formula & case & method & remark & result \\
\hline
clean (100) surface of TiN & reaction [C2H2N3]* + Ru(EtCp)2 → EtCp* + [C2H2N3]Ru(EtCp)* (Ru(EtCp)2 = bis(ethylcyclopentadienyl)ruthenium) at a full inhibitor layer of 1,2,4-triazole (bound by triazole → C2H2N3* + ½ H2; 5.6 per nm²), supercell area 1.78 nm², p$_{gas}$ = 10 Pa & transition-state theory on r²SCAN+rVV10 & not checked against measurements; from a constrained structure, not a true saddle; the final products' energy is unknown; with estimated vibrations & log10 of the net rate per site in s⁻¹ at 150 °C, for this reaction in the absence of competing ones -96.4; log10 of the net rate per site in s⁻¹ at 250 °C, for this reaction in the absence of competing ones -78.2; log10 of the net rate per site in s⁻¹ at 350 °C, for this reaction in the absence of competing ones -65.8 \\
amorphous indium gallium zinc oxide with an atomic ratio of In:Ga:Zn = 2:3:1 & Ga atom (neighbours O at 1.81 and 1.89 Å; H at 1.58 and 1.62 Å; nearest metal Ga at 3.03 Å; 1.58 Å from the defect) at an O vacancy holding two H (charge 0; as two H on metals; the missing O was bonded to 2 In, 1 Ga and 1 Zn; nearest metals In at 1.8 Å, Ga at 2.1 Å, Zn at 2.4 Å, In at 2.4 Å and In at 3.4 Å) & LAK ΔSCF on r²SCAN geometries & not checked against measurements; a learned potential made the glass & ΔBE(Ga 2p) relative to the Ga mean in the defect-free film -0.11 eV \\